Simulation summary

[DFT-r2SCAN] hexagonal AlV₈N₉ in P6₃/mmc: energy of formation = -1.35 eV/atom
[r²SCAN+rVV10] monoclinic Hg₃Cd₄Te₆I₂ in Cm: energy of formation = -0.39 eV/atom
[DFT-HSE06] Cu2ZnMn(AsO4)2 in C2/m: energy of formation = -1.25 eV/atom
[DFT-r2SCAN] triclinic La₃CuO₅ in P1̄: energy of formation = -3.13 eV/atom
[r²SCAN+rVV10] Mn3InGaAs4 in P3m1: energy of formation = -0.24 eV/atom
[DFT-r2SCAN] trigonal SrSc₂TiS₆ in P3̄1m: energy of formation = -2.04 eV/atom
[r²SCAN+rVV10] triclinic Al₂MoSe₄ in P1̄, no spin: energy of formation = -0.81 eV/atom
[r²SCAN+rVV10] monoclinic Sc₂SnSe₅ in C2/m: energy of formation = -1.36 eV/atom
[DFT-r2SCAN] tetragonal BaCu₃Ga₅ in I4mm: energy of formation = -0.23 eV/atom
[DFT-r2SCAN] orthorhombic TiGaSn in Fddd: energy of formation = -0.14 eV/atom
[r²SCAN+U] orthorhombic NiFe₂SiO₆ in Pbca: energy of formation = -2.00 eV/atom
[r²SCAN+rVV10] monoclinic WSi₂O₇ in C2: energy of formation = -2.75 eV/atom
[DFT-r2SCAN] hexagonal Zr₅Pb₃Si in P6₃/mcm: energy of formation = -0.57 eV/atom
[r²SCAN+rVV10] tetragonal Li₂InAlTe₄ in I4̄: energy of formation = -0.79 eV/atom
[r²SCAN+rVV10] monoclinic Sb₄As₂Te₃ in Cm, no spin: energy of formation = -0.07 eV/atom
[SCAN] tetragonal MnNb₂O₃ in P4/mmm: energy of formation = -2.05 eV/atom